Calculated properties

According to r2SCAN, Bi6Rh7Ca4 in Im-3m has a principal EFG component Vzz at the Ca site of 4.46 ×10²¹ V/m², a calcium electric field gradient (EFG) asymmetry parameter of 0.00, a Ca quadrupolar coupling constant CQ (absolute value) of 4.40 MHz, a highest NQR transition frequency for Ca of 0.943 MHz, a principal EFG component Vzz at the Bi site of 13.4 ×10²¹ V/m² and a bismuth electric field gradient (EFG) asymmetry parameter of 0.00.

At the r2SCAN level, AlY2LaO in P4/mmm shows a principal EFG component Vzz at the Al site of 0.73 ×10²¹ V/m², an aluminum electric field gradient (EFG) asymmetry parameter of 0.00, an Al quadrupolar coupling constant CQ (absolute value) of 2.59 MHz, a highest NQR transition frequency for Al of 0.777 MHz, a principal EFG component Vzz at the O site of -1.55 ×10²¹ V/m² and an oxygen electric field gradient (EFG) asymmetry parameter of 0.00.